At the DFT (r2SCAN) level, a neutral In-on-Ga antisite (site 1 of 2) in InGaAs2 (R3m) (32-atom cell, from the pure elements) (remark: doubtful: it includes the strain energy of another functional's geometry) shows a defect formation energy of -0.08 eV.
According to MACE-MPA-0 (machine-learned potential), ordered CeP<sub>0.5</sub>As<sub>0.5</sub> (R-3m, rhombohedral) has an average volume per atom of 25.4 Å^3/atom.
At the DFT (LDA) level, TiPt<sub>2</sub>S<sub>2</sub>Se<sub>4</sub> (P3m1, trigonal) shows a DOS within ~0.4 eV of E<sub>F</sub> of 0.300 states/eV per atom.
According to HSE06@PBE, a sheet of Ge2SSe (Pmc21) (2 layers) (remark: doubtful) has an E<sub>vac</sub> − E<sub>CBM</sub> of 3.21 eV.